Simulation summary

Compound	Space group	System	Method	Result
Fe-Rh-Au-Ga compound FeRh4AuGa2	P4/mmm	-3% (001) biaxial strain	DFT-LDA	V/N 13 Å^3/atom
cobalt chromium gallium oxide Co2CrGaO6	R3	-	HSE06 hybrid DFT	net spin moment 0.3 μB per atom